Calculated properties

[PBEsol] Rb2AgNbS4 (Fddd), (010) surface, 16.9 Å film: electron affinity = 3.34 eV